Calculated properties

With one-shot HSE06 on r2SCAN+rVV10 orbitals and geometries, we obtain for a free-standing (112) slab of tetragonal (P42/nmc) HfO2 with 12 cation layers (indexed on a 3.6 × 3.6 × 5.2 Å cell, bare, held to its symmetry) (remark: not checked against measurements; keeps its phase only while its symmetry is held; the k-mesh can miss a band edge) an E_vac − E_CBM(bulk) averaged over both faces of 0.50 eV.

With r2SCAN+rVV10, we obtain for a free-standing ZrO2 slab (parent phase: non-polar orthorhombic Pbcn, orientation: (011), cation layers: 5) (indexed on a 5.0 × 5.6 × 5.2 Å cell, bare) (remark: not checked against measurements; the Pbcn crystal isn't quite a minimum; it may have no barrier to the lower form; only metastable; the k-mesh can miss a band edge) an E_vac − E_CBM(bulk) averaged over both faces of 1.57 eV.

With r2SCAN+rVV10, we obtain for a free-standing (001) slab of tetragonal (P42/nmc) Hf0.5Zr0.5O2 with 12 cation layers (indexed on a 3.6 × 3.6 × 5.2 Å cell, Hf and Zr in alternate planes, bare) (remark: not checked against measurements; the k-mesh can miss a band edge) an E_vac − E_CBM(bulk) averaged over both faces of 3.49 eV.